crystal, symmetry, system, functional, volume [Å³/atom]
ordered CuAlS1.5Te0.5, #5, (100) in-plane biaxial strain of +0.75%, r2SCAN, 20.5
Hf2ZrSe5S, Cm, -, mBEEF, 25.7